First-principles data

With PBE+D3, we obtain for In5P4As [I-4] (remark: without LO-TO splitting) a highest phonon wavenumber at q = 0 (without LO–TO splitting) of 333 cm^-1.